MoSi₅Sn₆ (#156) / DFT (r2SCAN) (remark: doubtful: two programs disagree under PBEsol) / electronic density of states near the Fermi level (within about 0.4 eV): 0.139 states/eV per atom / maximum local spin moment: 2.064 Bohr magnetons
TiW₂N₃ (#186) / DFT (PBEsol) / electronic density of states near the Fermi level (within about 0.4 eV): 0.528 states/eV per atom
aluminium diboride (#191) / hybrid DFT (HSE06) / electronic density of states near the Fermi level (within about 0.4 eV): 0.108 states/eV per atom
A15 Mo3Ge (Pm-3n) / TM / electronic density of states near the Fermi level (within about 0.4 eV): 0.491 states/eV per atom
cubic platinum dibismuthide / DFT (PBEsol) / electronic density of states near the Fermi level (within about 0.4 eV): 0.384 states/eV per atom
WNbSi₄ (#129) / hybrid DFT (HSE06) / electronic density of states near the Fermi level (within about 0.4 eV): 0.184 states/eV per atom
CrMoPt₄ (#123) / DFT-LDA / electronic density of states near the Fermi level (within about 0.4 eV): 0.885 states/eV per atom
molybdenum(VI) sulfide (#74) / hybrid DFT (HSE06) / electronic density of states near the Fermi level (within about 0.4 eV): 0.501 states/eV per atom / frequency of the highest optical mode at Γ in the computed cell: 470.9 1/cm
Sc₄Bi₃Te (#65) / DFT-LDA / electronic density of states near the Fermi level (within about 0.4 eV): 0.377 states/eV per atom
SrCaP (#10) / r2SCAN+rVV10 / electronic density of states near the Fermi level (within about 0.4 eV): 0.454 states/eV per atom / energy relative to the composition-weighted average of Sr₂P and Ca₂P in their R-3m forms: 2.443 meV/atom
Sr₅EuMg₂Ag₄ (#139) / DFT (r2SCAN) / electronic density of states near the Fermi level (within about 0.4 eV): 1.015 states/eV per atom / spin polarisation near the Fermi level: 26.35 % / GH: 12.80 GPa / VRH Young's modulus: 33.20 GPa / elastic modulus C11: 46.84 GPa / elastic modulus C12: 15.60 GPa
ordered ZrHfSi₀.₂₅Ge₀.₇₅ (#107), keeping the Zr₄Ti₄SiGe₃ lattice / TM / electronic density of states near the Fermi level (within about 0.4 eV): 0.619 states/eV per atom
V₃Zn₆Al₂Ga (#12), P = 2 GPa / AM05 / electronic density of states near the Fermi level (within about 0.4 eV): 0.413 states/eV per atom
MgMoSe₄ (#15), -3% equibiaxial strain in (010) / rVV10 / electronic density of states near the Fermi level (within about 0.4 eV): 0.428 states/eV per atom / elastic strain energy: 10.95 meV/atom / average in-plane stress (σxx + σyy)/2 (tensile > 0): -2.303 GPa
Lu3ScB8 (P6/mmm), +2% biaxial strain in the (11-20) plane, other dimensions held / r2SCAN+SOC / electronic density of states near the Fermi level (within about 0.4 eV): 0.271 states/eV per atom / elastic strain energy: 12.71 meV/atom / average in-plane stress (σxx + σyy)/2 (tensile > 0): 8.935 GPa
fluorite-type cobalt disilicide / vdW-DF / electronic density of states near the Fermi level (within about 0.4 eV): 0.385 states/eV per atom